First-principles data

Calculations on GaAl2PAs2 in P3m1, no. 156 (at 1 GPa) with r²SCAN (remark: without LO-TO splitting) yield a highest zone-center phonon frequency of 434 cm⁻¹. With PBEsol, we obtain for InGa4PAs4 in R3m a volume of 23.2 Å³ per atom.